Simulation summary

When single In atom on freestanding pristine monolayer WSe₂ in the 1H phase (saddle-point geometry for through-sheet diffusion) is calculated with r2SCAN+rVV10, the vertical distance from the sheet midplane is 1.15 Å, the atoms-in-molecules (AIM) charge on In is 0.75 e, the Hirshfeld moment on In is 0.08 μ_B, the net magnetic moment (spin) is 1 μ_B, the minimum In–Se distance is 2.39 Å and the minimum In–W distance is 2.61 Å. When one Sc atom on free-standing monolayer h-BN with a single B vacancy whose 3 rim atoms are replaced by O (at the transition state for passing through) is calculated with r2SCAN+rVV10, the vertical distance from the sheet midplane is 1.20 Å, the atoms-in-molecules (AIM) charge on Sc is 1.07 e, the Hirshfeld moment on Sc is 1.30 μ_B, the net magnetic moment (spin) is 1 μ_B, the minimum Sc–O distance is 1.99 Å and the minimum Sc–B distance is 2.58 Å. We ran r2SCAN+rVV10 on Co (single atom) / free-standing pristine 1L GaSe (saddle-point geometry for through-sheet diffusion) and found that its vertical distance from the sheet midplane is 3.01 Å, its atoms-in-molecules (AIM) charge on Co is 0.31 e, its Hirshfeld moment on Co is 1.26 μ_B, its net magnetic moment (spin) is 1 μ_B, its minimum Co–Ga distance is 2.12 Å and its minimum Co–Se distance is 2.30 Å. When Li (single atom) / free-standing pristine 1L 1T-PtS₂ (saddle-point geometry for through-sheet diffusion) is calculated with r2SCAN+rVV10, the vertical distance from the sheet midplane is 0.22 Å, the atoms-in-molecules (AIM) charge on Li is 0.83 e, the Hirshfeld moment on Li is 0.03 μ_B, the net magnetic moment (spin) is 1 μ_B, the minimum Li–S distance is 2.03 Å and the minimum Li–Pt distance is 2.10 Å. We ran r2SCAN+rVV10 on Ir (single atom) / free-standing pristine 1L GaS (at the minimum-energy position) and found that its vertical distance from the sheet midplane is 0.42 Å, its atoms-in-molecules (AIM) charge on Ir is -1.13 e, its Hirshfeld moment on Ir is 0.37 μ_B, its net magnetic moment (spin) is 1 μ_B, its minimum Ir–Ga distance is 2.41 Å and its minimum Ir–S distance is 2.58 Å. We ran r2SCAN+rVV10 on one Pd atom on free-standing graphene with a single C vacancy, at 4% biaxial tension (at the transition state for passing through) (remark: the saddle is unconfirmed) and found that its vertical distance from the sheet midplane is 0.00 Å, its atoms-in-molecules (AIM) charge on Pd is 0.35 e, its Hirshfeld moment on Pd is 0.00 μ_B, its net magnetic moment (spin) is 0 μ_B, its minimum Pd–C distance is 1.83 Å and its deformation energy, E_def, of the 2D sheet is 0.67 eV. We ran r2SCAN+rVV10 on Ti (single atom) / free-standing pristine 1L 1T-PtSe₂ (at the minimum-energy position) and found that its vertical distance from the sheet midplane is 0.38 Å, its atoms-in-molecules (AIM) charge on Ti is 1.71 e, its Hirshfeld moment on Ti is 0.00 μ_B, its net magnetic moment (spin) is 0 μ_B, its minimum Ti–Pt distance is 2.40 Å and its minimum Ti–Se distance is 2.44 Å. When single rhodium atom on free-standing monolayer 1H-MoS₂ with O in place of both S atoms of one column (saddle-point geometry for through-sheet diffusion) is calculated with r2SCAN+rVV10, the vertical distance from the sheet midplane is 0.44 Å, the atoms-in-molecules (AIM) charge on Rh is 0.16 e, the Hirshfeld moment on Rh is 0.12 μ_B, the net magnetic moment (spin) is 1 μ_B, the minimum Rh–S distance is 2.24 Å and the minimum Rh–Mo distance is 2.33 Å. When one Rh atom on free-standing graphene with a divacancy (where it lands) is calculated with r2SCAN+rVV10 (remark: this method missed its lab check), the vertical distance from the sheet midplane is 0.78 Å. When lone Rh atom on a substrate-free pristine hexagonal bilayer SiO₂ membrane (at the minimum-energy position) is calculated with r2SCAN+rVV10, the vertical distance from the sheet midplane is 0.00 Å, the atoms-in-molecules (AIM) charge on Rh is 0.06 e, the Hirshfeld moment on Rh is 1.01 μ_B, the net magnetic moment (spin) is 1 μ_B, the minimum Rh–O distance is 2.44 Å and the minimum Rh–Si distance is 3.01 Å. When a single Ni adatom on suspended graphene with a Stone–Wales (55-77) defect (saddle-point geometry for through-sheet diffusion) is calculated with r2SCAN+rVV10, the vertical distance from the sheet midplane is 0.01 Å, the atoms-in-molecules (AIM) charge on Ni is 0.64 e, the Hirshfeld moment on Ni is 0.00 μ_B, the net magnetic moment (spin) is 0 μ_B, the minimum Ni–C distance is 1.72 Å and the deformation energy, E_def, of the 2D sheet is 7.21 eV. We ran r2SCAN+rVV10 on single Rh atom on freestanding pristine monolayer MoTe₂ in the 1H phase (at the minimum-energy position) and found that its vertical distance from the sheet midplane is 0.00 Å, its atoms-in-molecules (AIM) charge on Rh is -0.37 e, its Hirshfeld moment on Rh is 0.04 μ_B, its net magnetic moment (spin) is 1 μ_B, its minimum Rh–Mo distance is 2.49 Å and its minimum Rh–Te distance is 2.57 Å.